{"formula": "CeCmO4", "sg": "R-3m", "xc": "DFT (r2SCAN)", "volume per atom [Å^3/atom]": 13.3}
{"formula": "Sr8Ca7CuO16", "sg": "Fmmm", "xc": "r2SCAN0", "volume per atom [Å^3/atom]": 15.3}